First-principles data

Ba₃Be₃AsP₂H₃ (R3) by PET-OMAD-S (machine-learned potential) -> volume 17.1 Å³/atom
Er₃InC (Pm3̄m), constrained to the Er₃InO lattice by HISS -> net moment 1.81 μB/atom
LaZnSi (I-4m2) by GGA-PBEsol -> phonon-limited resistivity at 300 K 64.0 μΩ cm
Zr2TiCu (P4/mmm) by HISS -> calculated band gap 0.00 eV